First-principles data

Q: What does PET-OMat-S (machine-learned potential) give for tetragonal Ni8B3C (space group P422) (remark: doubtful: the cell and its end members may not have kept one structure)?
A: The energy of mixing from Ni2B and Ni2C in the I4/mcm structure is 10.40 meV/atom.